We ran DFT-r2SCAN on rhombohedral AlPSeZn [R3m] and found that its energy above hull is 9 meV/atom, its cohesive energy is 3.53 eV/atom and its density is 3.91 g/cm³.
When cubic HoIr [Pm-3m] is calculated with DFT-r2SCAN, the plasma frequency is 3.85 eV, the rms Fermi velocity is 6.50 ×10⁵ m/s and the resistivity times mean free path is 25.9 ×10⁻¹⁶ Ω m².